DFT results

- Tb4SiSe3 (I4/mmm, no. 139): DFT-r2SCAN (remark: 4f moments left out) total magnetic moment per atom 0.00 μB/atom
- cubic SrSnO3: DFT-r2SCAN r2SCAN electronic dielectric constant 3.85
- RbYSe2 (R-3m), As on Se's site: the study of a defect (r2SCAN+rVV10, against HSE06's band edges, with one trapped carrier's self-interaction removed) classical barrier for nonradiative carrier capture 0.76 eV, peak position of the acceptor luminescence band 1.16 eV, defect formation energy E_f (E_F at midgap, most favorable chemical potentials) 0.92 eV
- RbBePO4 (Pna2_1, no. 33): DFT-HSE06 E_f -2.59 eV/atom
- SnS2 (Fd-3m, no. 227), Ga_Sn: r2SCAN, against HSE06's band edges donor ionization energy ΔE_D from the conduction band edge 1.15 eV, depth of the defect's deepest level from the nearer band edge 0.93 eV, E_A − E_V 0.93 eV, classical barrier for nonradiative carrier capture 0.15 eV, peak position of the acceptor luminescence band 0.64 eV
- LaRhSn (P-62m): DFT-r2SCAN G-modulus 33 GPa, Young's modulus 90 GPa
- Zr3S (Cmcm, no. 63): r2SCAN+rVV10 crystallographic density D_x 6.55 g cm⁻³, E_compound − E_competing phases 24 meV per atom, cohesive energy 6.20 eV/atom, DOS(E_F) 0.49 per eV per atom
- YFeAl (Imma): DFT-r2SCAN surface energy of the most stable facet and termination 1.03 J/m^2, work function Φ for the most stable facet and termination 3.13 eV
- In2GeSe (I4_1/amd, no. 141): r2SCAN+rVV10 total magnetic moment per atom 0.00 μB/atom
- Pd2Se (Pnma, no. 62): r2SCAN+rVV10 crystallographic density D_x 9.87 g cm⁻³, E_compound − E_competing phases 94 meV per atom, cohesive energy 4.05 eV/atom, DOS(E_F) 0.56 per eV per atom
- LaGaTe2(0 1 1) (P2_1/m, no. 11): the study of adsorption in HSE06 (starting from r2SCAN's structures) ΔE_H* (HSE06) 0.58 eV
- InSn3Bi (P2_1/m, no. 11): the RPA on formation and cohesion (on r2SCAN's orbitals) (remark: from white Sn) RPA-calculated E_form 0.08 eV/atom
- Ac2InTe (Fm-3m), (110) surface: DFT-r2SCAN electron work function 3.43 eV
- In6MoO12 (R-3, no. 148), Cu_i: r2SCAN, against HSE06's band edges donor ionization energy ΔE_D from the conduction band edge 0.75 eV, depth of the defect's deepest level from the nearer band edge 1.76 eV
- Ca3Cu12FeSn16O48 (Cm, no. 8): DFT-HSE06 computed bandgap 2.63 eV
- AuBiSb (C2, no. 5): r2SCAN+rVV10 G-modulus 16 GPa, Young's modulus 45 GPa